DFT results

tetragonal SrFe2As2 in I4/mmm, (101) facet, 11.3 Å thin film by DFT (PBE) (remark: doubtful) => work function 4.32 eV
RhCo in R-3m, (10-11) surface, 4.5 Å film by DFT (PBEsol) => work function 4.97 eV
WCrSi4 in Cmmm, (100) surface, 9.0 Å film by DFT (PBEsol) (remark: doubtful) => work function 4.42 eV
rock-salt YBi, (001) facet, 9.4 Å thin film by DFT (PBEsol) => work function 3.87 eV